1. Ni2GeSi in P21: GGA-PBE avg. distance from Ni to its 13 NNs 2.656 Å